1. PbF2 (space group Fm-3m), (111) surface, 10.4 Å film: DFT (PBE) surface energy σ 0.20 J m-2
2. cubic Co-Mn compound Co3Mn(111) slab (space group Pm-3m), 7.9 Å film: DFT (PBE) (remark: doubtful: it includes the strain energy of another functional's geometry) surface energy σ 2.46 J m-2
3. tetragonal Co-Ag compound Co2Ag(110) slab (space group I4/mmm), 3.8 Å film: PET-OMat-S (machine-learned potential) surface energy σ 1.61 J m-2
4. NiAs-type NiTe(10-10) slab, 10.3 Å film: DFT (PBEsol) surface energy σ 0.61 J m-2
5. tetragonal rubidium potassium chloride (RbKCl2) (space group P4/mmm), (110) surface, 6.3 Å film: DFT (PBEsol) (remark: doubtful: it includes the strain energy of another functional's geometry) surface energy σ 0.10 J m-2
6. beta-Co(110) slab, 8.6 Å film: MEAM (force field) surface energy σ 2.25 J m-2 [experimental value: Co (Fm-3m): mean surface energy 2.282 J/m² (high temperature, near melting point)]
7. CdSiBi2 (space group I-42d), (110) surface, 6.9 Å film: r2SCAN meta-GGA surface energy σ 0.37 J m-2
8. orthorhombic GeNiPdSi(100) slab (space group Pmn2_1), 3.4 Å film: DFT (PBEsol) surface energy σ 1.48 J m-2
9. rhombohedral CNNb2(11-20) slab (space group R-3m), 6.3 Å film: MACE-MPA-0 (machine-learned potential) surface energy σ 2.23 J m-2
10. tetragonal Mg-Zn compound Mg2Zn(101) slab (space group I4/mmm), 15.5 Å film: DFT (PBE) surface energy σ 0.83 J m-2
11. N-melilite (N4O3Si3Y2), (100) surface, 11.5 Å film: DFT (PBEsol) (remark: doubtful: it includes the strain energy of another functional's geometry) surface energy σ 2.51 J m-2
12. rhombohedral strontium lead fluoride (SrPbF4) (space group R-3m), (11-20) surface, 8.3 Å film: DFT (PBEsol) surface energy σ 0.40 J m-2
13. orthorhombic titanium silicide (TiSi) (space group Cmmm), (100) surface, 9.1 Å film: DFT-LDA (remark: doubtful: it includes the strain energy of another functional's geometry) surface energy σ 2.04 J m-2
14. monoclinic indium aluminum oxide (InAlO3) (space group Cc), (010) surface, 12.1 Å film: MACE-MPA-0 (machine-learned potential) surface energy σ 1.20 J m-2
15. rhombohedral AlBNSb(11-20) slab (space group R3m), 6.8 Å film: DFT (PBEsol) surface energy σ 0.58 J m-2
16. beta-Ge3N4(0001) slab, 4.7 Å film: PBE+D3 (remark: doubtful: it includes the strain energy of another functional's geometry) surface energy σ 2.20 J m-2
17. orthorhombic cesium iodide (CsI3) (space group Pnma), (001) surface, 15.7 Å film: PW91 (remark: doubtful: it includes the strain energy of another functional's geometry) surface energy σ 0.07 J m-2
18. tetragonal Ti-Ag compound TiAg(110) slab (space group P4/nmm), 4.0 Å film: r2SCAN meta-GGA (remark: doubtful: it includes the strain energy of another functional's geometry) surface energy σ 1.69 J m-2
19. NaCl-type BiLu(001) slab, 15.3 Å film: DFT (PBEsol) surface energy σ 0.60 J m-2
20. Ga3As2Sb (space group Imm2), (100) surface, 6.2 Å film: PET-OMat-S (machine-learned potential) surface energy σ 0.51 J m-2
21. cubic manganese cobalt aluminum silicide (MnCoAlSi) (space group F-43m), (110) surface, 5.9 Å film: MACE-MPA-0 (machine-learned potential) surface energy σ 1.53 J m-2
22. tetragonal tantalum niobium carbide (TaNb2C3) (space group I4/mmm), (001) surface, 13.4 Å film: PET-OMat-S (machine-learned potential) surface energy σ 1.22 J m-2
23. ZrSiO4 (space group I41/amd), (110) surface, 9.4 Å film: LAK (remark: doubtful: it includes the strain energy of another functional's geometry) surface energy σ 1.45 J m-2
24. monoclinic iron vanadium silicide (FeVSi2) (space group P2_1), (001) surface, 9.1 Å film: DFT (PBEsol) (remark: doubtful) surface energy σ 2.89 J m-2
25. θ-Al2O3(001) slab (space group C2/m), 21.9 Å film: PET-OMAD-S (machine-learned potential) surface energy σ 1.68 J m-2 [experimental value: Al2O3 (phase not stated): mean surface energy 0.905 J/m² (polycrystal)]
26. PbCdSeTe (space group R3m), (11-20) surface, 4.3 Å film: r2SCAN+rVV10 (remark: doubtful: it includes the strain energy of another functional's geometry) surface energy σ 0.30 J m-2
27. rhombohedral cadmium zinc sulfide (Cd2Zn3S5) (space group R3m), (11-20) surface, 4.0 Å film: rev-vdW-DF2 (remark: doubtful: it includes the strain energy of another functional's geometry) surface energy σ 0.43 J m-2
28. monoclinic CGe3Si6(010) slab (space group Cm), 7.5 Å film: DFT (PBEsol) surface energy σ 1.36 J m-2
29. monoclinic BiBrCdS2(100) slab (space group C2/m), 13.2 Å film: revPBE surface energy σ 0.27 J m-2
30. RuNi2Si6 (space group Immm), (110) surface, 9.5 Å film: RPBE (remark: doubtful: it includes the strain energy of another functional's geometry) surface energy σ 1.13 J m-2
31. monoclinic Rh-Co compound RhCo(100) slab (space group C2/m), 8.3 Å film: DFT (PBEsol) surface energy σ 2.38 J m-2
32. Mo (space group Im-3m), (110) surface, 11.1 Å film: r2SCAN+D3(BJ)-ATM+SOC surface energy σ 3.36 J m-2 [experimental value: Mo (Im-3m): mean surface energy 1.96 J/m² (at melting point)]